{"formula": "a 6-atom Mg cluster on α-cristobalite SiO2(101) with 4.9 F per nm²", "case": "unreacted with the surface", "xc": "HSE06+D3(BJ)//r2SCAN+rVV10", "remark": "the same calculation in r2SCAN+rVV10 missed its lab check; the flat form isn't level", "energy of the non-flat (heaped or upright) geometry referenced to the flat-lying geometry [eV]": -0.55}